Simulation summary

According to r²SCAN+rVV10, Pca21-phase ZrO2 doped with 6.25% Gd and 3.12% Si (cation-site basis) and containing 1.56% compensating O vacancies (O-site basis) (fully relaxed (zero stress), one Zr29Gd2SiO63 SQS realization, single ferroelectric domain, Voigt axes 1 ∥ long lattice vector and 3 ∥ P counted from fluorite) (remark: not checked against measurements) has a d31 of 0.9 pm/V, a d32 of -3.3 pm/V, a d15 of 3.7 pm/V and a d24 of 14.7 pm/V.
At the HSE06 on r²SCAN geometries level, InAs:C (F-43m, N_C = 5.6×10²⁰ cm⁻³, 3.12% of As sites) (ordered doping with neutral centers, lattice parameters constrained to undoped r2SCAN+rVV10 values, excluding spin-orbit coupling) (remark: not checked against measurements) shows an E_F depth below E_V (undoped host in the RBA, same hole density p) of 0.190 eV and a rigid-band density of states at the Fermi level of the undoped host at the same hole concentration of 4.5e+21 per eV per cm³.
According to transition-state theory with Eckart tunneling on PW6B95-D3(BJ)//ωB97X-D3(BJ), the gas-phase oxidative addition Ru(C2H5)Cp(CO) + NH3 → RuH(C2H5)(NH2)Cp(CO) (remark: the same calculation in ωB97M-V missed its lab check on rates; may be far slower at low pressure) has a log10 of the bimolecular rate constant in cm³/(molecule·s) at 100 °C (high-pressure limit) of -28.9, a log10 of the bimolecular rate constant in cm³/(molecule·s) at 200 °C (high-pressure limit) of -25.6, a log10 of the bimolecular rate constant in cm³/(molecule·s) at 300 °C (high-pressure limit) of -23.5 and a log10 of the bimolecular rate constant in cm³/(molecule·s) at 400 °C (high-pressure limit) of -21.9.
At the r²SCAN-D4//ωB97X-D3(BJ) level, the gas-phase ion-pair formation e⁻ + Ru(PhEt)(cod) → Ru(PhEt)⁻ + cod⁺ + e⁻ (PhEt: ethylbenzene, cod: 1,5-cyclooctadiene) (remark: not checked against measurements) shows a thermochemical threshold E_th(0 K) of 11.49 eV.
According to PBEsol, polar orthorhombic (Pca21) Hf0.5Zr0.5O2 with Ge on 6.25% of the cation sites (stress-free, one quasi-random Hf15Zr15Ge2O64 cell) (remark: not checked against measurements; uncertain, as one strain is very soft) has a Hill average of the bulk modulus, K_H of 193 GPa and a shear modulus (Voigt–Reuss–Hill average) of 95 GPa.
According to binary-encounter-Bethe (BEB) theory on Hartree-Fock orbitals with an ωB97M-V threshold, gaseous Sn(iPr)(NMe2) (name: (dimethylamido)(isopropyl)tin) (remark: not checked against measurements) has an electron-impact total ionization cross section (TICS) at 50 eV of 19.6 Å², an electron-impact total ionization cross section (TICS) at 70 eV of 20.4 Å², an electron-impact total ionization cross section (TICS) at 100 eV of 19.5 Å², an electron-impact total ionization cross section (TICS) at 200 eV of 15.1 Å², an electron-impact total ionization cross section (TICS) at 500 eV of 8.72 Å² and an electron-impact total ionization cross section (TICS) at 1000 eV of 5.24 Å².
According to LAK on r²SCAN geometries, an O atom (bonded to 3 Ga; 2.75 Å from the defect) at an O vacancy (charge +2; the missing O was bonded to 3 Ga; nearest metals Ga at 2.2 Å, Ga at 2.3 Å, Ga at 2.7 Å, Ga at 3.3 Å and Ga at 3.8 Å) in amorphous Ga2O3 (remark: such values missed their lab check; a learned potential made the glass) has a NQCC C_Q for ¹⁷O of 6.58 MHz.
At the HSE06 on r²SCAN geometries level, an O vacancy (charge +1; the missing O was bonded to 3 In; nearest metals In at 2.0 Å, In at 2.3 Å, In at 2.4 Å, Ga at 3.3 Å and Ga at 3.7 Å) in low-density amorphous structure of InGaZnO4 at 4.75 grams per cubic centimetre (remark: not checked against measurements; a learned potential made the glass; this form is never the stable one in HSE06) shows a second-moment width √M_2 of the full In, Ga and H ESR hyperfine envelope of 427.3 mT, an rms EPR linewidth ΔB_rms (whole pattern, In, Ga and H hyperfine structure, top-contributing nucleus left out) of 58.4 mT and a spin delocalization (participation ratio, fraction of the ~170-atom cell) of 0.041.
According to r²SCAN, grain-boundary S in fcc Cu, S11 (113)[1-10] symmetric tilt boundary (lowest-energy interstitial site, one solute atom per 0.85 nm²) (remark: this method missed its lab check) has a segregation energy ΔE_seg from a bulk Cu substitutional site (negative if bound) of 0.21 eV.
According to r²SCAN+rVV10, the reaction O-H* + MoCl5 → O-MoCl4* + HCl at a full inhibitor layer of butanethiol (bound by BuSH + OH* → C4H9S* + H2O; 3.0 per nm²) on hydroxylated m-ZrO2(-111) slab carrying 4.5 bridging OH per nm² (1.33 nm² periodic slab model) (remark: not checked against measurements; from a constrained structure, not a true saddle) has an apparent activation energy relative to the separated reactants of -0.54 eV, an activation energy from the adsorbed state of 1.80 eV and a ΔE‡ shift of the TS level by the inhibitor (inhibited − uninhibited, best site on each) of 1.55 eV.
According to HSE06 on r²SCAN geometries, an O atom (bonded to 2 Ga and 2 Zn at 1.84 to 2.24 Å) in a-InGaZnO (In:Ga:Zn = 1:1:4) (defect-free, melt-quenched sample 1) (remark: such values missed their lab check; a learned potential made the glass) has a NQCC C_Q for ¹⁷O of 3.72 MHz.
According to rev-vdW-DF2, Al(CH3)3I adsorbed on Al-terminated γ-TiAl(110) has a shortest C-Al distance (adsorbate C, surface Al) of 2.46 Å, a shortest I-Al distance (adsorbate I, surface Al) of 2.76 Å, a r_max(Al–C), adsorbate-internal bonds of 2.05 Å and a d(Al–I) in the adsorbate of 2.85 Å.